individual P atom on an uncovered NiAl(110) substrate; r2SCAN+rVV10; nearest-neighbor Ni distance at the saddle point of the minimum-barrier hop: 2.13 Å; saddle-point height over the outermost atom of the clean surface, lowest-energy hopping path: 1.63 Å; Bader charge at the saddle point for the most favorable hop: -1.05 e; magnitude of the Hirshfeld atomic spin population N↑ − N↓ of the adatom at the easiest hop's saddle point: 0.00 Bohr magnetons